* Be2ZnF6 (C2): DFT (r2SCAN) magnetic moment 0.00 μB per atom
* RuLi2Si (P4/nmm): DFT (r2SCAN) magnetic moment 0.00 μB per atom
* Ba2AuTl (P4/mmm): DFT (r2SCAN) magnetic moment 0.00 μB per atom
* Hg3SO4 (Cm): r2SCAN+rVV10 magnetic moment 0.00 μB per atom
* AgSbS2 (C2/c): r2SCAN+rVV10 magnetic moment 0.00 μB per atom
* MoO2Cl2 (Pna2_1): DFT (r2SCAN) magnetic moment 0.00 μB per atom
* SnCaBaS4 (I-4): vdW-DF-cx magnetic moment 0.00 μB per atom
* Bi3Pd3Cs (P6_3/m): r2SCAN+rVV10 magnetic moment 0.00 μB per atom
* Tl4PbO3 (R-3m): optB86b-vdW magnetic moment 0.00 μB per atom
* ThPtSe (P4/nmm): DFT (r2SCAN) magnetic moment 0.00 μB per atom
* AcLa3Te2 (I4mm): r2SCAN+rVV10 magnetic moment 0.00 μB per atom
* MgLi4Sb (P6/mmm): DFT-PBEsol magnetic moment 0.00 μB per atom
* rock-salt MgSe (Fm-3m): DFT-PBEsol magnetic moment 0.00 μB per atom
* Pd5Pb8 (Pm-3m): DFT (r2SCAN) magnetic moment 0.00 μB per atom
* FeLu2CF2 (Immm): r2SCAN+rVV10 magnetic moment 0.00 μB per atom
* In2Na2KAs3 (P-4m2): DFT (r2SCAN) magnetic moment 0.00 μB per atom